DFT results

crystal, symmetry, system, method, computed band gap E_g [eV]
Ba2PbTiO6, Fm-3m, ε_biax = +3% in the (001) plane, WC, 1.2
ScVNO, P4/mmm, -, r2SCAN, 0.3